crystal; symmetry; system; theory; remark; result
Ca₆PdSb₂; P-62m, hexagonal; Bi_Sb, 1 in 6; DFT-r2SCAN; -; "lattice parameter a 8.345 Å; lattice parameter c 4.537 Å; doped-site bond distance d_avg, averaged over the 9 nearest neighbours 3.357 Å; lattice volume change on a per-atom basis 0.576 %"
Ca₅MgTe₄S₂; C2/m, monoclinic; -; DFT-HSE06; doubtful; conduction-band effective mass 0.38 m₀
HfZr₃N₂; Amm2, orthorhombic; (010) slab, 15.2 Å film; DFT-HSE06; -; N(E) within ~0.2 eV of E_F 0.428 states/eV per atom
Nb₄W₃Mo₄; C2/m, monoclinic; (110) slab, 13.3 Å film; r2SCAN+SOC; doubtful: it includes the strain energy of another functional's geometry; surface energy 3.09 J/m2
InTe; -; neutral Te vacancy in a sheet, 36-atom cell; DFT-PBEsol; -; E_vac − E_VBM 5.23 eV
Sr2ScRuO6; C2/m; neutral Sc-on-Sr antisite, 30-atom cell, from the pure elements; MACE-MPA-0 (machine-learned potential); not the ground state; E_form -0.59 eV
Cs₂TiClBr₅; I4mm, tetragonal; (100) slab, 7.5 Å film; DFT-r2SCAN; -; surface energy 0.10 J/m2
In4Ga3Sb7; R3; neutral Sb interstitial, 28-atom cell, from the pure elements; DFT-HSE06; doubtful: it includes the strain energy of another functional's geometry; E_form 3.65 eV